DFT results

## TlNiF6 (space group R-3)
r²SCAN results
ρ: 6.059 g cm⁻³
average nearest-neighbor distance ⟨dNN⟩: 1.899 Å
c: 14.00 Å
average of the 6 shortest interatomic distances from the Ni site: 1.860 Å

## GaB2P3 (space group P3m1)
r²SCAN results
formation enthalpy: -0.3 eV/atom

## tetragonal MgZn₂O₃ (space group I-4m2), at 4 GPa
rigid-ion Morse (force field) results
cell volume per atom: 11 A^3/atom

## tetragonal MgZn₄SSe₄ (space group I-4m2), +1% uniaxial strain along [001]
SevenNet-l3i5 (machine-learned potential) results
elastic strain energy: 0.295 meV/atom
uniaxial tensile stress (negative in compression): 0.407 GPa

## rhombohedral Cd₂Hg₂ZnS₅ (space group R3m), -0.75% biaxial strain in the (0001) plane
PET-OMAD-S (machine-learned potential) results
remark: without LO-TO splitting
highest optical phonon frequency at Γ: 324 cm⁻¹

## rhombohedral ordered Cd₀.₆Hg₀.₄S (space group R3m)
LDA results
cell volume per atom: 25 A^3/atom

## monoclinic HfSnPt₂Se₈ (space group P2/m), +2.4% uniaxial strain along [100], other dimensions held
rVV10 results
calculated bandgap: 0.0 eV

## black P (space group Cmce), +3% shear strain between [100] and [001]
LDA results
min. optical phonon freq. at Γ (imag. as negative): 106.4 cm⁻¹

## cubic Cu₃NiAl₈ (space group Pm-3m)
r²SCAN results
min. optical phonon freq. at Γ (imag. as negative): 164.3 cm⁻¹

## orthorhombic Sc₄AsSe₃ (space group Cmmm), +3% biaxial strain in the (001) plane
PET-OMat-S (machine-learned potential) results
remark: without LO-TO splitting
highest optical phonon frequency at Γ: 246 cm⁻¹

## Fe2GaV (space group Fm-3m)
GGA-PBEsol results
cell volume per atom: 11 A^3/atom

## trigonal Na₂CdS₂ (space group P3m1)
PET-OMAD-S (machine-learned potential) results
remark: without LO-TO splitting
highest optical phonon frequency at Γ: 305 cm⁻¹

## NaAgTe (space group P4/nmm)
GGA-PBEsol results
remark: without LO-TO splitting
highest optical phonon frequency at Γ: 149 cm⁻¹

## CoPtB2 (space group Amm2)
HSE results
aggregate shear-wave velocity VS: 2.359 km/s
elastic Debye temperature θD: 381.0 K

## rhombohedral AgSn₃ (space group R-3m)
r²SCAN results
formation enthalpy: 0.2 eV/atom

## tetragonal Cu₂CaGeTe₄ (space group I-42m)
r²SCAN results
cell volume per atom: 30 A^3/atom